Simulation summary

| compound | space group | case | theory | mean IS (vs. CaSnO3 or SnO2) [mm/s] |
|---|---|---|---|---|
| Sr2MgSn8 | P4/mmm | 119Sn Mössbauer spectrum | r2SCAN meta-GGA | 2.62 |